First-principles data

According to rev-vdW-DF2, the reaction Ta(N(CH3)2)4* → Ta(N(CH3)2)3* + N(CH3)2* on Al-terminated Al3Ta(110) (remark: the barrier may be too low, as DFT didn't follow the whole path) has a Ta-N distance in the transition state (breaking bond) of 3.26 Å, a magnitude of the transition state's imaginary frequency (rigid slab) of 17 cm-1, a net Bader charge on the adsorbate in the transition state of -1.43 e and a zero-point correction to the forward barrier of -0.05 eV. At the rev-vdW-DF2 level, the reaction Ta(N(CH3)2)5(NH2)* → Ta(N(CH3)2)4(NH2)* + N(CH3)2* on N-terminated ε-TaN(10-11) shows a Ta-N distance in the transition state (breaking bond) of 3.06 Å, a magnitude of the transition state's imaginary frequency (rigid slab) of 58 cm-1, a net Bader charge on the adsorbate in the transition state of -0.62 e and a zero-point correction to the forward barrier of 0.00 eV.